With DFT-r2SCAN, we obtain for TiRuAs [P-62m] an average Bader volume of Ti of 10.3 Å³, an average Bader volume of Ru of 17.0 Å³ and an average Bader volume of As of 17.4 Å³.
Calculations on K3PaGe2Te6 [C2/m] with r2SCAN+rVV10 shifted to the HSE06 gap yield a calculated optical absorption onset relative to Eg of 0.25 eV, an absorption threshold for vertical transitions at α = 10 μm⁻¹ of 2.29 eV, a direct optical absorption coefficient α at λ = 589 nm of 1.4 per μm and a η_max of an ideal 0.5 μm thick solar cell (direct transitions only) of 19.0 %.
With DFT-r2SCAN, we obtain for RbLu(SeO4)2 [C2/m] an effective mass of holes in a direction inclined at 7° to [10−1] of 4.3 m_e, an effective hole mass parallel to b of 6.6 m_e and an effective mass of holes in a direction inclined at 4° to [101] of 17 m_e.
With DFT-r2SCAN, we obtain for MgNiIrGa [F-43m] a rigidity modulus of 54.2 GPa, an elastic modulus of 147 GPa, a Poisson's ratio σ of 0.35, a mass per unit volume of 10.7 g/cm³, a K of 168 GPa and an elastic anisotropy index Aᵁ of 3.8.
With r2SCAN+U, we obtain for Ce3PuO8 [R-3m] an energy above the ground-state hull of 0.0 meV/atom and a mass per unit volume of 8.21 g/cm³.
Calculations on VO(OH)2 [C2/c] with r2SCAN+U+rVV10 yield an abs(CQ) for H of 0.192 MHz and a max. NQR freq. (H) of 0.145 MHz.
With DFT-r2SCAN, we obtain for CaNiCu [Cm] a D(EF) of 0.49 per eV per atom.
Calculations on YMgRh [P-62m] with DFT-r2SCAN yield a hyperbolic spectral bandwidth Δ(ħω) of 0.00 eV and an average interband dielectric loss factor ε″ over the 800–2500 nm band of 42.
Calculations on Ba2As6O11 [P1] with DFT-r2SCAN yield a me* at 17° from [1−10] of 1.7 m_e and an electron mass 15° off the a-axis of 7.3 m_e.
Calculations on Zn3AsAt3 [Pm] with r2SCAN+rVV10 yield an energy above the ground-state hull of 0.0 meV/atom, a mass per unit volume of 6.65 g/cm³ and a SOC-corrected formation energy of -0.297 eV atom⁻¹.
Calculations on Sr2Cu7Al12 [P-3] with DFT-r2SCAN yield a worst-axis ρ0λ of 22.0 ×10⁻¹⁶ Ω m².
Calculations on Tl4AcNp3O12 [C2/m] with r2SCAN+U yield a heat of formation of -2.49 eV atom⁻¹.
With DFT-r2SCAN, we obtain for V3CrMn4 [P4/mmm] an ε2 at 0.5 eV excluding the intraband (Drude) term of 37, an ε2 at 0.75 eV excluding the intraband (Drude) term of 16, an ε2 at 1 eV excluding the intraband (Drude) term of 12, an ε2 at 1.25 eV excluding the intraband (Drude) term of 17, an ε2 at 1.5 eV excluding the intraband (Drude) term of 22 and an ε2 at 2 eV excluding the intraband (Drude) term of 18.
Calculations on Ir2InAl [P4/mmm] with DFT-r2SCAN yield an average interband dielectric loss factor ε″ over the 800–2500 nm band of 18.
Calculations on Ba2SnTe2S2 [P2_1/m] with r2SCAN+rVV10 yield an average electron effective mass of 0.37 m_e.
Calculations on GdTl3 [Pm-3m] with DFT-r2SCAN yield a C_abs/V of a small sphere in water (400–700 nm) of 17 μm²/μm³ and a C_abs/V of a small sphere in water (700–1350 nm) of 3.1 μm²/μm³.
Calculations on BaYPt [P4/nmm] with DFT-r2SCAN yield a bare intraband plasma frequency ħω_p of 3.09 eV, an unscreened plasma energy (minimum over polarisation directions) of 2.98 eV, a lowest bulk plasmon energy of 4.69 eV, an energy width of the transparent range above the plasmon of 0.00 eV, a localized surface plasmon resonance quality factor −ε1/ε2 at 633 nm of 0.18 and a solar absorptance of an opaque sample of 50 %.
Calculations on La3OS3 [Pnma] with DFT-r2SCAN yield a mean atomic volume of 23.2 Å3/atom.
With DFT-r2SCAN, we obtain for PbCuF6 [P-1] a heat of formation of -1.99 eV atom⁻¹.
With DFT-r2SCAN, we obtain for Ba3Ca2Au4Zn2 [P-3m1] a heat of formation of -0.61 eV atom⁻¹.
In the lab, AlN (wurtzite, P63mc) shows a bulk modulus of 210.1 GPa (Brillouin scattering). Calculations on AlN [R3m] with DFT-r2SCAN yield a bulk modulus B0 of 210 GPa.
With r2SCAN+U, we obtain for Mn2O3 [R-3] a bulk/shear modulus ratio of 2.87, a vl of 7.37 km s⁻¹, a shear sound velocity of 3.59 km s⁻¹, a Debye-averaged speed of sound of 4.04 km s⁻¹, a ΘD of 558 K and a minimum lattice thermal conductivity of 1.7 W/(m·K).
Calculations on Ca2Zn4GeSi3 [P-4m2] with DFT-r2SCAN yield a C_abs/V of a small sphere in water (400–700 nm) of 9.6 μm²/μm³ and a C_abs/V of a small sphere in water (700–1350 nm) of 6.6 μm²/μm³.
Calculations on CsCdUI6 [P312] with DFT-HSE06 yield a calculated minimum direct energy gap of 2.12 eV.